First-principles data

the yttrium nickel germanide Y3Ni8Ge8 in No. 139 (compare: mixture) was studied in PBEsol against the same mixture relaxed again, where its PBEsol energy relative to the mixture of competing phases equals 49 meV/atom.